First-principles data

Formula; Symmetry; Case; Method; Average outward breathing displacement of the defect's nearest neighbours [angstrom]; Largest atomic shift in the host crystal [angstrom]
ScBiO2Te; Fmm2; neutral Bi-on-Te antisite, under -2% of biaxial strain in the (110) plane (on the ordered crystal's own axes), 25-atom cell; DFT (PBEsol); -0.006; 0.038
Na6S5O; P31m; neutral S vacancy (site 2 of 3), 36-atom cell; DFT (r2SCAN); -1.285; 1.285